x = 1.75 composition of a-SiOₓ modeled by Si40O70, reaction Si-Si + HBr → Si-Br + H-Si of one molecule with one Si-Si bond, at a 2.32 Å bond chosen as representative, where the Si under attack is bound to 3 O and 1 Si and the departing Si to 2 O and 2 Si, the latter's back bonds at 106°, 106° and 117° to the bond
functional: r2SCAN on r2SCAN+rVV10 geometries
remark: not checked against measurements; the glass is a bond-switching model
pre-reactive complex energy relative to the separated reactants (free molecule and empty glass): 2.09 eV

Si32C16O48H32 supercell representing OSG (SiCOH) with one CH2 bridge per three oxygen bridges, reaction Si-C + HBr → Si-Br + H-C of one molecule with one Si-C bond, one representative site, d(Si–C) = 1.85 Å, attacked Si bound to 2 O + 2 C, leaving C to 2 H + 2 Si, ∠Si–C–X = 110°, 110°, 111°
functional: rev-vdW-DF2 on r2SCAN+rVV10 geometries
remark: not checked against measurements; the glass is a bond-switching model
pre-reactive complex energy relative to the separated reactants (free molecule and empty glass): -0.52 eV